First-principles data

cubic Si in Fd3̄m, Ca interstitial at the 90° Shockley partial dislocation, Burgers vector 1/6⟨112⟩, line along ⟨110⟩, glide plane (111), core structure: glide set, with the single-period reconstruction, one defect per 15.4 Å of line / dielectric-dependent r²SCAN hybrid on r²SCAN geometries (remark: the same calculation in r2SCAN missed its lab check; the clean core has a lower form, which was corrected for) / segregation energy to the dislocation for charge state +2, sign chosen so that positive means attraction: 2.11 eV
hexagonal CSi in P6₃mc, In_Si at the C-core 90° Shockley partial in the basal plane, 4H polytype, Burgers vector 1/3⟨1-100⟩, line along ⟨11-20⟩, glide plane (0001), core structure: glide set, with the single-period reconstruction, one defect per 12.3 Å of line / HSE06 on r²SCAN geometries (remark: the same calculation in r2SCAN missed its lab check in Si) / defect–dislocation binding energy at E_F = E_V + 0.51 eV, positive for attraction: 1.52 eV / defect–dislocation binding energy at E_F = E_V + 2.61 eV, positive for attraction: 1.10 eV
cubic AsB in F4̄3m, oxygen on the arsenic sublattice at the As-core 90° Shockley partial dislocation, Burgers vector 1/6⟨112⟩, line along ⟨110⟩, glide plane (111), core structure: glide set, with the double-period reconstruction, one defect per 13.5 Å of line / r2SCAN (remark: this method missed its lab check in Si; includes the potential of a charged line, which depends on the cell) / defect–dislocation binding energy at E_F = E_V + 0.11 eV, positive for attraction: 3.01 eV / defect–dislocation binding energy at E_F = E_V + 0.54 eV, positive for attraction: 3.44 eV
Ta in Im-3m, Pd on Ta's site at the 1/2⟨111⟩ edge dislocation, Burgers vector 1/2⟨111⟩, line along ⟨112⟩, glide plane (110), one defect per 8.0 Å of line / PBEsol (remark: the same calculation in r2SCAN missed its lab check) / dislocation binding energy E_b (E_b > 0 means attraction): 0.30 eV
cubic GaSb in F4̄3m, germanium on the antimony sublattice at the Sb-core 90° Shockley partial dislocation, Burgers vector 1/6⟨112⟩, line along ⟨110⟩, glide plane (111), core structure: glide set, with the double-period reconstruction, one defect per 17.3 Å of line / HSE06 on r²SCAN geometries (remark: the same calculation in r2SCAN missed its lab check in Si; includes the potential of a charged line, which depends on the cell; an electronic state is unsure) / segregation energy to the dislocation for charge state -1, sign chosen so that positive means attraction: 0.47 eV
cubic AsGa in F4̄3m, substitutional Cu on the Ga site at the As core of the Lomer edge dislocation, Burgers vector 1/2⟨110⟩, line along ⟨110⟩, glide plane (001), core structure: 5/7 ring, one defect per 16.0 Å of line / r2SCAN (remark: this method missed its lab check in Si; includes the potential of a charged line, which depends on the cell; the crystal between the cell's cores is strongly sheared) / defect–dislocation binding energy at E_F = E_V + 0.24 eV, positive for attraction: 1.09 eV / defect–dislocation binding energy at E_F = E_V + 0.37 eV, positive for attraction: 1.22 eV
cubic TeZn in F4̄3m, sodium on the zinc sublattice at the Zn-core 30° Shockley partial dislocation, Burgers vector 1/6⟨112⟩, line along ⟨110⟩, glide plane (111), core structure: glide set, unreconstructed, one defect per 17.3 Å of line / HSE06 on r²SCAN geometries (remark: the same calculation in r2SCAN missed its lab check in Si; includes the potential of a charged line, which depends on the cell) / segregation energy to the dislocation for charge state -1, sign chosen so that positive means attraction: 0.95 eV
hexagonal OZn in P6₃mc, Sn_Zn at an (a+c)-type threading mixed dislocation, slip vector 1/3⟨11-23⟩, slip plane (11̄00), line sense [0001], minimum-energy core found, single defect in a cell 10.4 Å long along the line / r2SCAN (remark: this method missed its lab check in Si; may not be converged with the cell's size) / segregation energy to the dislocation for charge state +2, sign chosen so that positive means attraction: 1.22 eV
GaN in P63mc, Y on Ga's site at the threading edge (a-type) dislocation, Burgers vector 1/3⟨11-20⟩, line along [0001], glide plane (1-100), core structure: 8 ring, one defect per 10.4 Å of line / r2SCAN (remark: this method missed its lab check in Si; the clean core has a lower form, which was corrected for; the core shifts or is rebuilt, so it depends on the defects' spacing) / segregation energy to the dislocation for charge state 0, sign chosen so that positive means attraction: 3.14 eV
cubic GaP in F4̄3m, Ni in an interstitial site at the P core of the perfect 60° dislocation, Burgers vector 1/2⟨110⟩, line along ⟨110⟩, glide plane (111), core structure: glide set, with a 5/7 ring and a single period, one defect per 15.4 Å of line / r2SCAN (remark: this method missed its lab check in Si) / segregation energy to the dislocation for charge state 0, sign chosen so that positive means attraction: 1.37 eV / segregation energy to the dislocation for charge state +1, sign chosen so that positive means attraction: 1.51 eV
hexagonal AlN in P6₃mc, C_N at a perfect a-type screw dislocation in the basal plane, Burgers vector 1/3⟨11-20⟩, line along ⟨11-20⟩, core structure: shuffle set, in the middle of a six-membered ring, one defect per 12.4 Å of line / HSE06 on r²SCAN geometries (remark: the same calculation in r2SCAN missed its lab check in Si) / segregation energy to the dislocation for charge state -1, sign chosen so that positive means attraction: 0.76 eV / segregation energy to the dislocation for charge state 0, sign chosen so that positive means attraction: 1.42 eV
cubic InP in F4̄3m, copper on the indium sublattice at the In-core 30° Shockley partial dislocation, Burgers vector 1/6⟨112⟩, line along ⟨110⟩, glide plane (111), core structure: glide set, with its core atoms paired along the line, one defect per 16.7 Å of line / dielectric-dependent r²SCAN hybrid on r²SCAN geometries (remark: the same calculation in r2SCAN missed its lab check in Si) / dislocation binding energy (positive = attractive), E_F at 65% of the gap above the VBM, charge 0 at the core and -2 in the bulk: 1.29 eV